Calculated properties

Within r²SCAN, LuScPdB$_{3}$C$_{3}$Bi (R3) is found to have a net magnetic moment μ of 0.00 μB per atom.

Within r²SCAN, ScW$_{3}$Re (R3m) is found to have an atomic volume of 16.2 Å^3/atom.

Ti$_{2}$Nb$_{2}$V$_{3}$Zn$_{5}$ (P-6m2) was studied in PBEsol, where its atomic volume equals 14.5 Å^3/atom.

Cu$_{3}$TaTe$_{3}$Se (R3m) (temperature: 300) was studied in Boltzmann equation in PET-MAD, on a structure that the potential relaxed and DFT didn't, where its fractional contribution of the wave-like channel to κ$_{ph}$ at room temperature from the BTE using a machine-learning potential (MLP) equals 1.12 %, its 4ph share of the total scattering rate of heat-carrying phonons at room temperature (phonon BTE with an ML potential) equals 10.7 %, its MFP below which phonons contribute 50% of κ$_{lat}$ at room temperature (ML potential, BTE) equals 121.7 nm, its κ$_{lat}$ (a axis, 300 K, MLIP-BTE) equals 5.12 W/(m·K), its κ$_{ph}$,b (300 K, MLIP + BTE) equals 5.12 W/(m·K) and its lattice thermal conductivity along [001] at room temperature obtained by solving the BTE with MLIP force constants equals 5.40 W/(m·K).

Within r²SCAN, BaCu2O4 (Cmmm) (temperature: 300) is found to have a max. principal κ$_{L}$ (300 K, BTE, r2SCAN) of 26.63 W/(m·K), an isotope-pure κ$_{ph}$ at room temperature, averaged over directions (BTE, r2SCAN) of 12.45 W/(m·K), a four-phonon scattering fraction for heat-carrying modes at room temperature from the Boltzmann transport equation with r2SCAN of 9.9 %, a phonon mean free path at which the normalized cumulative κ$_{L}$ reaches 0.5 (BTE with r2SCAN, T = 300 K) of 13.9 nm, a r2SCAN phonon thermal conductivity in the a direction at room temperature from Boltzmann transport theory of 26.63 W/(m·K) and a b-axis κ$_{l}$ at room temperature obtained by solving the BTE with the r²SCAN functional of 4.25 W/(m·K).

SrNi$_{7}$Al$_{6}$O$_{18}$ (P-1) (temperature: 300) was studied in r2SCAN+U, where its four-phonon contribution to the total scattering rate of heat-carrying phonons at room temperature (BTE, r2SCAN+U) equals 4.5 % and its phonon mean free path at 50% cumulative lattice thermal conductivity at room temperature (BTE, r2SCAN+U) equals 15.8 nm.

LiMo$_{3}$O$_{6}$ (P6$_{3}$22) was studied in r²SCAN, where its atomic volume equals 11.2 Å^3/atom.

Zn2Pt2SnO8 (Cmc21) was studied in r²SCAN, where its net magnetic moment μ equals 0.00 μB per atom.

BaAg8 (Cmmm) was studied in r²SCAN, where its atomic volume equals 21.6 Å^3/atom.

Within r²SCAN, La2Zn3Al5 (P4mm) (no spin) is found to have an E$_{f}$ of -0.50 eV/atom.

ordered Hf$_{0.5}$Ti$_{0.5}$N (P6$_{3}$/mmc) was studied in r²SCAN, where its elastic shear modulus equals 188 GPa and its tensile modulus equals 457 GPa.

triclinic RbK₃Hg₄Sb₄Te₁₀Se₂ (P1) was studied in r²SCAN, where its max. principal κ$_{L}$ (300 K, BTE, r2SCAN) equals 0.33 W/(m·K).